Cr1 Pt5 Si1 (P4/mmm) by r2SCAN meta-GGA -> net spin moment 0.4 μ_B/atom
tungsten trioxide (R3c) by r²SCAN+U -> net spin moment 0.0 μ_B/atom
AgBe2AlTe4 (I-4) by r²SCAN+rVV10 -> net spin moment 0.0 μ_B/atom
LaLu5Mg4Ga2HfGe3O24 (C2) by r2SCAN meta-GGA -> net spin moment 0.0 μ_B/atom
Ba3NiO5 (I4/mcm) by r2SCAN meta-GGA -> net spin moment 0.4 μ_B/atom
ordered Ba₀.₅Sr₀.₅Zr₀.₅Ti₀.₅N₂ (P4mm) by r2SCAN meta-GGA -> net spin moment 0.0 μ_B/atom
Cl6 Ru1 Zn2 (C2/m) by r²SCAN+rVV10 -> net spin moment 0.0 μ_B/atom
As2 C8 Ti9 (P3̄m1) by DFT (PBEsol) -> net spin moment 0.0 μ_B/atom
Cu1 H5 La1 Na1 (Ama2) by r²SCAN+rVV10 -> net spin moment 0.0 μ_B/atom
O6 Te1 Tl2 (P321) by r2SCAN meta-GGA -> net spin moment 0.0 μ_B/atom
CdCO3 (Cmcm) by r2SCAN meta-GGA -> net spin moment 0.0 μ_B/atom
Nb2N (P-3m1) by r2SCAN meta-GGA -> net spin moment 0.0 μ_B/atom
Ag1 Cu2 O4 (C2/m) by r²SCANh -> net spin moment 0.0 μ_B/atom
SnGe2O4 (Pbam) by r2SCAN meta-GGA -> net spin moment 0.0 μ_B/atom
Be2 Hg1 S5 Zn2 (P2₁) by r²SCAN+rVV10 -> net spin moment 0.0 μ_B/atom
C2 Ge2 Ti3 (R3̄m) by r2SCAN meta-GGA -> net spin moment 0.0 μ_B/atom
Co1 Ni2 Si6 (P3̄m1) by r2SCAN meta-GGA -> net spin moment 0.0 μ_B/atom
MgAl6As4Se4 (F-43m) by r²SCAN+rVV10 -> net spin moment 0.0 μ_B/atom
AlB2-type tantalum diboride (P6/mmm) by r²SCAN+rVV10 -> net spin moment 0.0 μ_B/atom
Ta5SeS (I4mm) by r²SCAN+rVV10 -> net spin moment 0.0 μ_B/atom
Nb3 S6 Sc1 (P6₃22) by r2SCAN meta-GGA -> net spin moment 0.0 μ_B/atom
Pt2GeAsSe2 (P21) by r2SCAN meta-GGA -> net spin moment 0.0 μ_B/atom
Ga4 Ge2 Ir1 Rb1 (P4/mmm) by r2SCAN meta-GGA -> net spin moment 0.0 μ_B/atom
Ga1 Mn1 O3 (C2/m) by r2SCAN meta-GGA -> net spin moment 0.0 μ_B/atom